Q: What does r2SCAN give for NiPdAgIn (Pmmm)?
A: The energy of formation is -0.2 eV/atom.

Task: estimate the HSE06 result for IrCuAl₆ (P4/mmm) (remark: doubtful: it includes the strain energy of another functional's geometry).
Answer: energy of formation -0.3 eV/atom

Q: What does PET-OMat-S (machine-learned potential) give for Ru₃CoNi₂ (Pmmm)?
A: The energy of formation is 0.2 eV/atom.

Task: estimate the LDA result for Mo3Ge4Si2 (C222) (remark: doubtful: it includes the strain energy of another functional's geometry).
Answer: energy of formation -0.3 eV/atom